Computed values

According to rev-vdW-DF2, an atomically thin sheet of SnGeSeTe (Pmc2_1) (1L) (remark: doubtful) has an electron affinity of 3.52 eV.
According to SCAN, the (001) surface of diamond cubic Si (Fd-3m) (4.1 Å film, hydrogen-capped) has an electron affinity of 3.38 eV.
According to PBEsol, the (10-11) surface plane of Sc2O3 (scandium oxide) (R-3c) (film 4.4 angstroms in thickness) has an electron affinity of 1.99 eV.
According to LDA, the (010) surface plane of YScN2 (yttrium scandium nitride) (C2/m) (film 5.0 angstroms in thickness) has an electron affinity of 2.80 eV.
According to HSE06@PBE, an atomically thin sheet of InBi2SbS2Te4 (Pm) (N = 3 layers) (remark: doubtful) has an electron affinity of 4.24 eV.
According to PBE, the SnGeSi (11-20) surface (P3m1) (4.2 Å film with H-terminated surfaces) has an electron affinity of 2.93 eV.
According to PBE, the (110) surface plane of PbTe (lead telluride) (Fm-3m) (film 9.0 angstroms in thickness) has an electron affinity of 3.83 eV. Experimentally, PbTe (cubic, Fm-3m) has an electron affinity of 4.6 eV (298 K).
According to PW91, the NaCl-type MgSe (001) surface (film 10.9 angstroms in thickness) has an electron affinity of 3.21 eV.
According to PBEsol, the (11-20) surface plane of TlNaF2 (thallium sodium fluoride) (R-3m) (film 5.2 angstroms in thickness) has an electron affinity of 2.39 eV.
At the PBE level, the K4SeTe (11-20) surface (R-3m) (film 8.3 angstroms in thickness) shows an electron affinity of 2.07 eV.
At the PBE+D3(BJ) level, a sheet of YBiI6 (R3) (1 layer) shows an electron affinity of 3.40 eV.
At the r2SCAN+rVV10 level, a thin (001)-oriented layer of HfZrO4 (hafnium zirconium oxide) (approximately 8 Å in thickness, {101}-oriented in the parent tetragonal frame, selenium in place of the outermost oxygen) shows an electron affinity of 4.90 eV.